NH$_{2}$ coadsorbed with acac on Ru(10$\bar{1}$5) (acac preadsorbed at 1.8 nm⁻²), 1.69 nm² cell, acac: acetylacetonate; rev-vdW-DF2; shortest interfacial N–Ru bond, adsorbate N to surface Ru: 2.07 Å; longest N-H bond length in the adsorbate: 1.03 Å